DFT results

## Ag₂GeS₃ (Cc)
r2SCAN+rVV10 results
magnetic moment per atom: 0.00 Bohr magnetons per atom

## LaAlBr6 (P-1)
r²SCAN results
magnetic moment per atom: 0.00 Bohr magnetons per atom

## Ba₃O₄Pt (Pmm2)
HSEsol results
magnetic moment per atom: 0.00 Bohr magnetons per atom

## HfGeO4 (P2/c)
r²SCAN results
magnetic moment per atom: 0.00 Bohr magnetons per atom

## AgCd₁₂GdHg₂S₁₆ (I4̄2m)
r2SCAN+rVV10 results
remark: the magnetic order is undecided
magnetic moment per atom: 0.22 Bohr magnetons per atom

## MgS₁₀Sc₈Si (C2/m)
r²SCAN results
magnetic moment per atom: 0.00 Bohr magnetons per atom

## H₃LiO₆Sn₂ (Cm)
r2SCAN+rVV10 results
magnetic moment per atom: 0.00 Bohr magnetons per atom

## AuCs₂H₂ (Cmce)
r2SCAN+rVV10 results
magnetic moment per atom: 0.00 Bohr magnetons per atom

## LaNRu₂Sb (Cmcm)
r²SCAN results
magnetic moment per atom: 0.00 Bohr magnetons per atom

## K₂Se₂Zn (Ibam)
r2SCAN+rVV10 results
magnetic moment per atom: 0.00 Bohr magnetons per atom

## GaGdGe₆In₁₀Te₃₆ (P1)
r2SCAN+rVV10 results
remark: the magnetic order is undecided
magnetic moment per atom: 0.13 Bohr magnetons per atom

## PdPt2Au2 (Pmmn)
r²SCAN results
remark: the magnetic order is undecided
magnetic moment per atom: 0.06 Bohr magnetons per atom

## Se₅TeW₃ (Cmc2₁)
r2SCAN+rVV10 results
magnetic moment per atom: 0.00 Bohr magnetons per atom

## FeHfPt₂ (I4/mmm)
r²SCAN results
magnetic moment per atom: 0.71 Bohr magnetons per atom

## C₆Cl₆NaSc₇Ta₂ (C2/m)
r²SCAN results
magnetic moment per atom: 0.00 Bohr magnetons per atom

## BaCuFTe (P4/nmm)
r²SCAN results
magnetic moment per atom: 0.00 Bohr magnetons per atom

## Li4BaAl6O12 (I-43m)
r²SCAN results
magnetic moment per atom: 0.00 Bohr magnetons per atom

## Ba31O30(OH)Br (I4mm)
PBE0 results
magnetic moment per atom: 0.00 Bohr magnetons per atom

## C₄Hf₆Sn₃ (P6₃/mmc)
r²SCAN results
magnetic moment per atom: 0.00 Bohr magnetons per atom

## CaTaSiO4N (C2/c)
r²SCAN results
magnetic moment per atom: 0.00 Bohr magnetons per atom

## B₃BeBiO₇ (Pc)
HSE06 results
magnetic moment per atom: 0.00 Bohr magnetons per atom

## La₂S₃ (I4̄2d)
r2SCAN+rVV10 results
magnetic moment per atom: 0.00 Bohr magnetons per atom

## AsS₂Te (P1)
r2SCAN+rVV10 results
magnetic moment per atom: 0.00 Bohr magnetons per atom

## C₁₈Nb₆O₂Zr₁₃ (R3̄m)
r²SCAN results
magnetic moment per atom: 0.00 Bohr magnetons per atom

## Ba₂Ge₂O₇Pb (P1̄)
r2SCAN+rVV10 results
magnetic moment per atom: 0.00 Bohr magnetons per atom

## Co₂InZr₂ (P4/mbm)
r²SCAN results
magnetic moment per atom: 0.00 Bohr magnetons per atom

## Ir₃O₇ (C2/c)
r²SCAN results
magnetic moment per atom: 0.00 Bohr magnetons per atom

## Zr2MoBN2 (Cmcm)
r²SCAN results
magnetic moment per atom: 0.00 Bohr magnetons per atom

## Cu₂HgSeSnTe₃ (Cm)
r2SCAN+rVV10 results
magnetic moment per atom: 0.00 Bohr magnetons per atom

## Au₄C₆Nb₂Ta₇ (P2/m)
PBEsol results
magnetic moment per atom: 0.00 Bohr magnetons per atom

## BiCaCsMgTe (Pnma)
HSE06+D3 results
magnetic moment per atom: 0.00 Bohr magnetons per atom

## Si7C6 (P-4m2)
r²SCAN results
magnetic moment per atom: 0.00 Bohr magnetons per atom